PBE gives chalcopyrite silver aluminium sulfide in I$\bar{4}$2d, #122 an E$_f$ of -0.8 eV per atom.